{"formula": "C2Hf2N3Ti3", "sg": "R-3m, rhombohedral", "case": "point defect Sn_Hf, 1/8 substitution", "xc": "r2SCAN", "remark": "doubtful", "substitution energy [eV]": 6.33}